initially clean ZrN(100) after adsorption of 28.6 F atoms per nm², reaction F(g) → F(surface), 0.84 nm² surface cell | rev-vdW-DF2//r²SCAN+rVV10 (remark: not checked against measurements; a rebuilt layer, which a real surface needn't reach; its electronic state is in doubt; the slab may be too thin) | mean reaction energy (from zero up to this coverage): -5.21 eV
bare NiSi(010), in the setting Pnma, whose b is the shortest axis, surface Ni atom (bonded to 4 Si, and to F of the adsorbate; 0.1 Å above the adsorbate-free surface's top heavy atom) beside intact adsorbed SF4, coverage 0.89 per nm² | PBEsol ΔSCF on r²SCAN+rVV10 geometries (remark: its lab check passed, but had no case like this; the thin slab distorts; the surface is metastable, as it has a lower form; its calibration, in a metal, may not carry over; at best metastable, as a reacted form is lower) | core-level Ni 2p3/2 binding energy (from the Fermi level, calibrated to one measured line): 852.76 eV
cubic In2O3, Rh atom occupying an In lattice site, charge +1, spin 1/2, on the In site with 6 O at a mean 2.18 Å, about Ci symmetry, nucleus: In with 6 O at 2.11 to 2.29 Å, 3.34 Å from the atom with the most spin, mean of 2 alike | DD-PBE0 on HSE06 geometries (remark: the sign means little, as η is near 1) | quadrupole coupling eQVzz/h of ¹¹⁵In: -153 MHz
the reaction Sc(Me-amd)Cp2* → Sc(cyclo[CCHCHCHCH])(Me-amd)(Cp)* + H* on Al/Sc-terminated Al3Sc(111) precovered with 2.0 (Cp) per nm², 2.03 nm² cell, Me-amd: N,N'-dimethylacetamidinate | harmonic transition-state theory on rev-vdW-DF2 (remark: this method missed its lab check on clean surfaces' barriers; any barrier to entering the layer is left out; may be too fast, as any rise to the separated fragments isn't counted) | log10 of the reaction probability per collision from the gas (300 °C, if the layer doesn't block it): -7.7
(Sr, Nb) co-doped monoclinic Hf0.5Zr0.5O2 (P21/c) with 6.25% Sr and 12.5% Nb on the cation sites, fully relaxed Hf13Zr13Nb4Sr2O64 supercell, one special quasi-random structure | DFT (LDA) (remark: not checked against measurements) | energy relative to the polar Pca21 phase: -54.1 meV per formula unit
Si–Si backbond rupture by NH2O⁻ in an aqueous medium at a Si(100) site modeled as SiH2-Si on an edge of a Si10 cage with H termination, explicit solvation by 3 further H2O, 1 mol dm⁻³ etchant, by an associative mechanism | ωB97M-V/C-PCM//B3LYP-D4 (remark: this method missed its lab check; the change with temperature is unreliable) | log10 of the Eyring rate per bond in s⁻¹ (80 °C, 1 mol/L of etchant): 4.7
gas-phase dissociation TaF4(NiPr2)⁻ → TaF3(NiPr2)⁻ (rearranged) + F | ωB97M-V//ωB97X-D3(BJ) (remark: not checked against measurements) | dissociation energy at 0 K: 5.70 eV
the reaction Mo(C6H6)2(g) + 2 SiH3N(CH3)2(g) → MoSi2(s) + 2 C6H6(g) + 2 CH3NCH2(g) + 4 H2(g) | RPBE//rev-vdW-DF2 (remark: this method missed its lab check, putting depositions too far uphill) | electronic reaction energy: -0.85 eV | reaction free energy with each gas at 1 bar (200 °C): -4.31 eV | reaction free energy with each gas at 1 bar (300 °C): -4.93 eV | reaction free energy with each gas at 1 bar (400 °C): -5.56 eV
amorphous Si2N2O with 1.7 NH2, 3.4 OH and 3.4 NH per nm², etch step (*N)(*O)2Si(NH2) + HF(g) → (*N)(*O)SiF(NH2) + *OH (HF breaking the Si-O back bond, with a neighbouring group of the surface as the proton's relay), at the Si that starts bonded to O at 1.63, O at 1.64, N at 1.71 and N at 1.72 Å, whose 1.63 Å bond breaks, 1.18 nm² cell | HSE06-D3(BJ)//r²SCAN+rVV10 (remark: r2SCAN+rVV10 missed its lab check on barriers; its edge-sharing tetrahedra may be unusually reactive; one patch of a glass that a learned potential made; one site of one small amorphous model; the surface is metastable, as it has a lower form) | activation barrier (from the adsorbed state): 1.90 eV | transition-state energy (relative to the separated reactants): 0.98 eV | reverse barrier: 1.19 eV
amorphous InGaO_x (In/Ga = 1/2), O atom (bonded to 2 In and 1 Ga; 3.94 Å from the defect) at interstitial H (charge +1; as a hydroxyl; nearest metals In at 2.5 Å, In at 2.5 Å, In at 2.7 Å, Ga at 2.7 Å and Ga at 2.7 Å) | HSE06 on r²SCAN geometries (remark: such values missed their lab check; a learned potential made the glass) | quadrupole coupling C_Q of ¹⁷O: 4.16 MHz
a-InGaZnO (In:Ga:Zn = 10:1:1), In atom (with a share of the trapped electrons; neighbours O at 2.15, 2.16, 2.17 and 2.39 Å; nearest metal In at 2.96 Å; 2.18 Å from the defect) at an O vacancy holding one H (charge -1; as H on metal; the missing O was bonded to 3 In; nearest metals In at 1.8 Å, In at 2.2 Å, In at 2.2 Å, In at 2.9 Å and In at 3.6 Å) | DFT-r2SCAN (remark: not checked against measurements; a learned potential made the glass; it may ionize in a larger cell; metals trap two of the electrons, and in HSE06 such forms are almost never as stable as charge +1; without the cell's charged background, about 0.2 eV higher per unit of positive charge; with the core hole its sign may differ) | initial-state In 1s binding-energy shift (relative to its element's mean in the defect-free film): 0.29 eV | initial-state In 1s binding-energy shift (relative to the same atom without the defect): 0.03 eV
amorphous InGaZnO4 with a surface OH density of 6.9 nm⁻², loss peak (mostly the O-H stretch of hydrogen-bonded OH bonded to two Zn) in the infrared difference spectrum (after less before, reacting groups only, field normal to the surface, 20 cm-1 line width) of the step O-H* + O-AlCl2* → (O)2AlCl* + HCl (earlier: AlCl3 monomer binds at O-H and loses Cl as HCl), cell area 1.2 nm² | r²SCAN+rVV10 (remark: not checked against measurements; one small patch, and a learned potential made the glass; other bonds also changed, which the equation doesn't show; the product may have lower forms) | infrared intensity lost (per cell, as that of one line of the same height): 9.2 km/mol
Ti diffusion along the coincidence interface of Cu(111) with two sheets of graphene, 12:13 coincidence cell, 16.1° rotation, graphene strained -1.5% and -1.5% | r²SCAN+rVV10 (remark: the same calculation in r2SCAN missed its lab check; an idealized interface) | activation energy including any defect formation (along [-101]): 1.30 eV | activation energy including any defect formation (along [1-21]): 1.30 eV | activation energy in the easiest direction minus the bulk's: -0.67 eV | activation energy in the easiest direction minus the bulk's, plus the segregation energy: -0.77 eV
unsupported 6-cation-layer (111) slab cleaved from ferroelectric o-HfO2 (Pca21), polar axis c, with 1 × (OH⁻ added on the positive face and H⁺ added on the negative face), doped with 1 Ti for Hf per 45 Å² cell, dopants in the outermost cation layer at the polarization's positive face | one-shot HSE06 on r²SCAN+rVV10 orbitals and geometries (remark: not checked against measurements; sensitive to the arrangement of H; the k-mesh can miss a band edge) | ionisation energy (polarization's positive face): 7.33 eV | ionisation energy (polarization's negative face): 6.75 eV | electron affinity (polarization's positive face): 2.37 eV | electron affinity (polarization's negative face): 1.79 eV | computed band gap (counting any surface states): 4.96 eV
RhAl (Pm-3m), randomly placed W atoms on Rh sites, 2.8 per 100 lattice sites, or 6% of the Rh sites, atoms at rest, averaged over directions | r²SCAN + Kubo-Greenwood on PBEsol geometries (remark: the extrapolation to zero broadening is over 20% unsure) | residual resistivity: 67.9 μΩ cm | residual resistivity per defect concentration: 24 μΩ cm per % of sites
H interstitial in 1:2:4 (Ga:Sn:Zn) amorphous Ga-Sn-Zn oxide, q = -1, H–Sn = 1.73 Å, nearest O at 2.38 Å from H | DFT-r2SCAN (remark: a learned potential made the glass; this method's wavenumbers just missed their lab check) | highest harmonic wavenumber of H: 1810 cm-1 | Bader charge of H: -0.36 e
amorphous Ga-Zn oxide (Ga:Zn = 5:1), O atom (bonded to 2 Ga and 1 Zn; 3.06 Å from the defect) at an O vacancy holding one H (charge +1; as H on metal; the missing O was bonded to 2 Ga and 1 Zn; nearest metals Ga at 2.0 Å, Ga at 2.0 Å, Zn at 2.6 Å, Ga at 3.1 Å and Ga at 3.3 Å) | DFT-r2SCAN (remark: such values missed their lab check; a learned potential made the glass) | quadrupole coupling C_Q of ¹⁷O: 6.36 MHz | field-gradient asymmetry η: 0.40
a-InGaZnO (In:Ga:Zn = 1:4:1), O atom (bonded to 2 Ga and 1 Zn; 3.59 Å from the defect) at interstitial H (charge -1; as a hydroxyl; nearest metals In at 2.4 Å, Ga at 2.5 Å, Ga at 2.7 Å, In at 2.8 Å and In at 2.8 Å) | HSE06 on r²SCAN geometries (remark: such values missed their lab check; a learned potential made the glass; metals trap two of the electrons, and in HSE06 such forms are almost never as stable as charge +1; includes a lasting rearrangement of the glass) | quadrupole coupling C_Q of ¹⁷O: 5.80 MHz
cubic Y2O3 (No. 206), N atom occupying an O lattice site paired with an Y monovacancy, charge +1, spin 1/2, on the Y site with 6 O at a mean 2.28 Å, about C1 symmetry, nucleus: Y with 6 O at 2.22 to 2.43 Å, 3.62 Å from the atom with the most spin | PBEsol on HSE06 geometries (remark: the isotropic part lacks core polarization) | isotropic ⁸⁹Y hyperfine coupling a: 1.27 MHz | axial ⁸⁹Y hyperfine coupling b (A∥ = a + 2b): -0.10 MHz
amorphous Ga-Zn oxide (Ga:Zn = 1:5), Zn atom (bonded to 4 O at 1.94 to 2.06 Å) (the lower in coupling of 2 such), defect-free, quenched sample 3 | LAK on r²SCAN geometries (remark: such values missed their lab check; a learned potential made the glass) | quadrupole coupling C_Q of ⁶⁷Zn: -20.2 MHz
antipolar orthorhombic (Pbca) Hf0.5Zr0.5O2 doped with 12.5 cat.% Gd, charge-compensated by oxygen vacancies on 3.12% of the O sites, in-plane lattice fixed to the polar phase's (001) plane at +2% biaxial strain, most stable orientation of this phase, one Hf14Zr14Gd4O62 special quasirandom structure | r²SCAN+rVV10 (remark: not checked against measurements) | energy relative to the polar Pca21 film: -16.3 meV per formula unit
Se vacancy with added H near the interface of amorphous HfO2 on monolayer WSe2, d = 1.6 Å from interface 1 into ML WSe2 | HSE06+D3(BJ) (remark: one site in one model; one charge is only metastable; includes a wider rearrangement of the stack; its depth differs with its charge; this method missed its lab check) | transition level above valence band of monolayer WSe2 (-2/-3): 1.94 eV
zincblende ZnS (No. 216), interstitial H, M_tot = 0 μ_B at q = +1, M_tot = 1 μ_B at q = 0 | DFT-HSE06 (remark: a lower electronic state was found; one charge is never the lowest (negative U); such values missed their lab check) | relaxation energy (charge +1, from the geometry of charge 0): 3.12 eV
inward diffusion of H at the Al-terminated θ-CuAl2(001) surface, 1.4 H atoms/nm², from its most stable site up to 2.15 Å deep to that 2.15 to 5 Å deep, no tunneling | RPBE + harmonic transition-state theory on rescaled rev-vdW-DF2 geometries and vibrations (remark: not checked against measurements) | log10 of the rate constant in s⁻¹ (200 °C): 10.7 | log10 of the rate constant in s⁻¹ (300 °C): 11.2 | log10 of the rate constant in s⁻¹ (400 °C): 11.5